Simulation summary

r2SCAN meta-GGA run on an extra H atom in amorphous Ti37Al27C36, mean over cells, without zero-point energy (remark: not checked against measurements; a learned potential made the glass) finished: dissolution energy per atom from gaseous H2 at the most stable site = -0.48 eV
r2SCAN meta-GGA run on amorphous InGaZnO4 of low density (5.24 g/cm³), Zn atom (neighbours O at 1.93, 1.96 and 2.00 Å; H at 1.62 Å; nearest metal Ga at 2.95 Å; 1.62 Å from the defect) at an O vacancy holding one H (charge +1; as H on metal; the missing O was bonded to 1 Ga and 2 Zn; nearest metals Ga at 1.6 Å, Zn at 2.0 Å, Zn at 2.1 Å, Zn at 3.4 Å and Ga at 3.6 Å) (remark: not checked against measurements; a learned potential made the glass; without the cell's charged background, about 0.2 eV higher per unit of positive charge; with the core hole its sign may differ) finished: initial-state Zn 1s core-level binding energy shift relative to the Zn average in the defect-free film = 0.43 eV, Zn 1s binding energy shift in the initial-state approximation, relative to the same atom without the defect = 0.87 eV